| crystal | space group | method | energy above competing phases [meV/atom] |
|---|---|---|---|
| Ga<sub>4</sub>P<sub>5</sub>H<sub>3</sub> | P1 | r2SCAN meta-GGA | 49 |